Calculated properties

the aqueous oxidation of the Si-Si bond of SiH(OSiH3)2-SiH3 (a cluster model of silicon's native oxide) by HO2⁻ (3 further explicit waters, etchant at 1 mol/L, multistep oxidation) was studied in ωB97M-V/SMD//B3LYP-D4 (remark: this method missed its lab check), where its log10 of the second-order Eyring rate constant per bond in L mol⁻¹ s⁻¹ (25 °C, dilute limit) equals 8.6.
Within DFT (r2SCAN), one additional H atom incorporated in an amorphous Ta₅₀C₂₅N₂₅ matrix (in one cell, at the highest saddle of the easiest endless path, with nearby atoms Ta 1.74, Ta 1.75, N 1.89, Ta 2.06 Å away) (remark: a learned potential made the glass) is found to have an imaginary vibrational frequency of H in the fixed host (lowest of three modes) of 775 cm⁻¹, a vibrational frequency of H in the fixed host (middle of three modes) of 1558 cm⁻¹ and a vibrational frequency of H in the fixed host (highest of three modes) of 2293 cm⁻¹.
Within DFT (r2SCAN), CoFe (space group Pm-3m) (in shear on (110) along [1-11], other stresses relaxed) is found to have a true shear stress (at 21% shear strain) of 13.5 GPa, a true shear stress (at 22.8% shear strain) of 13.3 GPa and a true shear stress (at 24.5% shear strain) of 12.8 GPa.
The metal atom (of those within 4 Å) whose 1s level changes most at an O vacancy (charge +2) in amorphous In-Ga-Zn-O (In:Ga:Zn = 2:1:2) was studied in HSE06 ΔSCF on r2SCAN geometries (remark: not checked against measurements; a learned potential made the glass; some sites include a lasting rearrangement of the glass), where its scatter (1σ) of the core-level Ga 2p binding-energy shift (over 4 sites where that is Ga) equals 0.21 eV, its scatter (1σ) of the core-level In 3d binding-energy shift (over 15 sites where that is In) equals 0.29 eV and its scatter (1σ) of the core-level Zn 2p binding-energy shift (over 12 sites where that is Zn) equals 0.57 eV.
the aqueous cleavage of the Si-C bond of SiF3-CH=CH2 (a cluster model of a low-k film, as made or after a plasma) by F⁻ (3 further explicit waters, etchant at 1 mol/L, associative path) was studied in PBE0-D3(BJ)/SMD//B3LYP-D4 (remark: this method missed its lab check), where its Gibbs energy barrier at 25 °C (largest rise from the reactants or any minimum reached first) equals 106.1 kJ/mol and its log10 of the Eyring rate per bond in s⁻¹ (25 °C, 1 mol/L of etchant) equals -5.8.
the product complex for the gas-phase protonolysis reaction W(CH₃O)₂F₄ + CH₃OH → W(CH₃O)₃F₃ + HF (singlet) was studied in PBE0-D3(BJ)//ωB97X-D3(BJ) (remark: not checked against measurements), where its enthalpy at 298 K relative to the separated reactants equals -27.0 kJ/mol.
Within DFT (r2SCAN), a hydroxyl's H at interstitial H (charge +1) in amorphous indium zinc oxide with an atomic In:Zn ratio of 1:2 (remark: such values missed their lab check, which had only other elements; a learned potential made the glass; some sites aren't minima in HSE06; some sites include a lasting rearrangement of the glass) is found to have a size of the quadrupole coupling C_Q of ²H (mean over the 9 sites where its O is bonded to 1 In and 2 Zn) of 0.257 MHz and a size of the quadrupole coupling C_Q of ²H (mean over the 6 sites where its O is bonded to 3 Zn) of 0.183 MHz.
the reaction (Cp)* → cyclo[CCHCHCHCH]* + H* on Al/Cu-terminated θ-CuAl2(101) was studied in r2SCAN+rVV10//rev-vdW-DF2 (remark: the same calculation in rev-vdW-DF2 missed its lab check), where its activation barrier from the adsorbed reactant equals 1.49 eV.
A nearest-neighbor Ge_La–Ge_La pair in hexagonal La₂O₃ (charge +1, spin 1/2, about C1 symmetry, nucleus: Ge with 4 O at 1.75 to 1.79 Å, part of the defect, 3.76 Å from the atom with the most spin) was studied in DD-PBE0 on HSE06 geometries (remark: this charge is never the stable one; the isotropic part lacks core polarization), where its isotropic ⁷³Ge hyperfine coupling a equals -0.42 MHz and its axial ⁷³Ge hyperfine coupling b (A∥ = a + 2b) equals -0.15 MHz.
Within hybrid DFT (HSE06), a nearest-neighbor Al_Zr–Hᵢ pair in baddeleyite (ZrO₂) (charge -1, spin 1/2, about C1 symmetry, nucleus: Zr with 7 O at 2.08 to 2.41 Å, with the most spin) (remark: hardly checked against measurements for such a metal; this charge is never the stable one; much of the isotropic part may be the PAW potential's error; the isotropic part is numerically unsure by about 3 MHz; the orbital term is left out, and may be large; the isotropic part lacks core polarization) is found to have a principal ⁹¹Zr hyperfine value (smallest in size) of 43.9 MHz, a principal ⁹¹Zr hyperfine value (middle in size) of 66.7 MHz and a principal ⁹¹Zr hyperfine value (largest in size) of 84.9 MHz.
F_i in an Ru(0001)/a-Al₂O₃/Ru(0001) stack (3.5 Å inside the electrode from interface 2, 10.5×10¹³ per cm²) was studied in hybrid DFT (HSE06) (remark: one site in one model; run without spin; not checked against measurements), where its formation energy at the electrode's Fermi level (against F2 molecules) equals 2.94 eV.
Within rev-vdW-DF2, adsorbed BHCl₂ on Rh(100) is found to have a shortest bond from adsorbate Cl to surface Rh of 2.46 Å, a shortest bond from adsorbate B to surface Rh of 2.11 Å, a shortest bond from adsorbate H to surface Rh of 1.67 Å, a longest Cl-B bond length within the adsorbate of 2.03 Å and a B-H bond length within the adsorbate of 1.41 Å.
Sn on Ga's site next to interstitial O in beta-Ga2O3 (space group C2/m) (charge 0, spin 1/2, on the Ga site with 6 O at a mean 2.00 Å, about C1 symmetry) was studied in r2SCAN on HSE06 geometries (remark: this charge is never the stable one), where its net spin on all the Ga atoms equals -0.02 electrons, its net spin on all the O atoms equals 1.03 electrons and its net spin on all the Sn atoms equals -0.01 electrons.
Within LAK on r2SCAN geometries, an In atom (bonded to 6 O at 2.06 to 2.45 Å) in amorphous In-Zn oxide (In:Zn = 5:1) (defect-free, quenched sample 5) (remark: such values missed their lab check, which had only other elements; a learned potential made the glass) is found to have a quadrupole coupling C_Q of ¹¹⁵In of 313 MHz.
An O atom (bonded to 2 In, 1 Ga and 1 Zn; to 3 In without the defect; 3.93 Å from the defect) at an O vacancy (charge 0; the missing O was bonded to 3 In and 1 Zn; nearest metals In at 1.8 Å, Zn at 2.1 Å, In at 2.3 Å, In at 2.3 Å and Ga at 3.3 Å) in amorphous In-Ga-Zn-O (In:Ga:Zn = 2:1:1) was studied in LAK on r2SCAN geometries (remark: such values missed their lab check; a learned potential made the glass), where its quadrupole coupling C_Q of ¹⁷O equals 2.45 MHz.
Within hybrid DFT (HSE06), a Re_Al center in cubic AlSb (remark: spin-orbit coupling matters here, and is left out; less sure for a partly filled d or f shell) is found to have a transition level above valence band (+1/0) of 0.25 eV, a transition level below conduction band (+1/0) of 1.50 eV, a transition level above valence band (0/-1) of 1.39 eV and a transition level below conduction band (0/-1) of 0.37 eV.